Calculated properties

## 5-layer stack of BN in Ab Ca Ac Ca Ac stacking, stacking listed bottom to top, anions in uppercase
rev-vdW-DF2 with spin-orbit coupling results
remark: not checked against measurements
valence band maximum with respect to the top-side vacuum level, at 0.93 of the Γ→K distance: -6.032 eV
wavefunction weight on layer 1 from the bottom at the valence band edge Ev: 0.00 %
wavefunction weight on layer 2 from the bottom at the valence band edge Ev: 10 %
wavefunction weight on layer 3 from the bottom at the valence band edge Ev: 26 %
wavefunction weight on layer 4 from the bottom at the valence band edge Ev: 38 %
wavefunction weight on layer 5 from the bottom at the valence band edge Ev: 26 %

## 3-layer stack of MoSi2N4 in AbBcBbA BaAcAaB AbBcBbA stacking, stacking listed bottom to top, anions in uppercase
optB86b-vdW results
remark: not checked against measurements
VBM energy with the top-side vacuum level set to zero: -5.462 eV
energy of the conduction band bottom with the top-side vacuum level set to zero: -3.790 eV

## 5-layer MoS2 slab with the stacking sequence AbA-BcB-AbA-BaB-AbA, stacking listed bottom to top, anions in uppercase
optB86b-vdW results
remark: not checked against measurements
VBM energy with the top-side vacuum level set to zero: -5.488 eV
energy of the conduction band bottom with the top-side vacuum level set to zero: -4.526 eV

## 3-layer WS2 with AbA BcB CaC stacking, stacking listed bottom to top, anions in uppercase
DFT-LDA results
remark: not checked against measurements
VBM energy with the top-side vacuum level set to zero: -5.424 eV
energy of the conduction band bottom with the top-side vacuum level set to zero: -4.326 eV

## an SnS-type monolayer of GeSe, at -2% biaxial strain, relaxed from a polar start
r2SCAN meta-GGA results
remark: not checked against measurements
VBM energy with the top-side vacuum level set to zero: -4.888 eV
energy of the conduction band bottom with the top-side vacuum level set to zero: -3.414 eV

## 4-layer stack of H-MoTe2 in AbA CaC AcA CbC stacking, stacking listed bottom to top, anions in uppercase
DFT-LDA results
remark: not checked against measurements
VBM energy with the top-side vacuum level set to zero: -5.046 eV
energy of the conduction band bottom with the top-side vacuum level set to zero: -4.273 eV

## a stack of MoSe2, MoSe2 and WSe2 (bottom to top) in AbA CaC AcA stacking, sites lettered from the bottom, anions in capitals, strained to a common lattice
DFT-LDA results
remark: not checked against measurements
VBM energy with the top-side vacuum level set to zero: -5.156 eV
energy of the conduction band bottom with the top-side vacuum level set to zero: -4.194 eV

## a bilayer of MoSSe (S-Mo-Se from the bottom) on MoSe2 in AbA CbC stacking, sites lettered from the bottom, anions in capitals, strained to a common lattice
DFT-LDA results
remark: not checked against measurements
VBM energy with the top-side vacuum level set to zero: -4.816 eV
energy of the conduction band bottom with the top-side vacuum level set to zero: -3.926 eV